Simulation summary

| compound | system | method | remark | initial-state Ga 1s binding-energy shift (relative to its element's mean in the defect-free film) [eV] | initial-state Ga 1s binding-energy shift (relative to the same atom without the defect) [eV] |
|---|---|---|---|---|---|
| amorphous ternary oxide containing indium and gallium in a mole ratio of 3 to 1 | Ga atom (bonded to 4 O; 3.77 Å from the defect) at an O vacancy (charge +2; the missing O was bonded to 3 In and 1 Ga; nearest metals In at 2.1 Å, Ga at 2.4 Å, In at 2.5 Å, In at 2.7 Å and Ga at 3.3 Å) | r²SCAN | not checked against measurements; a learned potential made the glass; without the cell's charged background, about 0.2 eV higher per unit of positive charge; with the core hole its sign may differ | 0.15 | 0.04 |
| amorphous ternary oxide containing indium and gallium in a mole ratio of 1 to 5 | Ga atom (bonded to 5 O; 3.45 Å from the defect) at an O vacancy holding one H (charge +1; as H on metal; the missing O was bonded to 1 In and 2 Ga; nearest metals Ga at 2.0 Å, In at 2.1 Å, Ga at 3.0 Å, Ga at 3.1 Å and Ga at 3.6 Å) | r²SCAN | not checked against measurements; a learned potential made the glass; without the cell's charged background, about 0.2 eV higher per unit of positive charge; with the core hole its sign may differ | -0.09 | 0.01 |